| Crystal | Symmetry | System | Functional | Remark | Total energy with respect to the Pmn21 structure [meV atom⁻¹] |
|---|---|---|---|---|---|
| CaMgF$_4$ | #63 | - | GGA-PBE | - | -38.28 |
| InAlN$_2$ | #156 | - | GGA-PBEsol | - | 49.69 |
| MgZnO$_2$ | #156 | - | GGA-PBEsol | doubtful: it includes the strain energy of another functional's geometry | -2.90 |
| HGaO$_2$ | #58 | - | DFT-LDA | - | 0.58 |
| AgGaS2 | P-4m2 | - | GGA-PBEsol | - | -65.72 |
| GaAlN$_2$ | #6 | - | PBE+D3(BJ) | doubtful: it includes the strain energy of another functional's geometry | 0.88 |
| SnO | #225 | - | SevenNet-0 (machine-learned potential) | doubtful: it includes the strain energy of another functional's geometry | 389.7 |
| CdMnTe$_2$ | #160 | - | r²SCAN | not the ground state; doubtful: it includes the strain energy of another functional's geometry | -0.57 |
| TiVO$_4$ | #119 | F$_{222}$ starting geometry | DFT-LDA | doubtful: it includes the strain energy of another functional's geometry | -89.92 |
| pyrite-type HInO$_2$ | - | initial space group Pa-3 | DFT-LDA | - | 28.35 |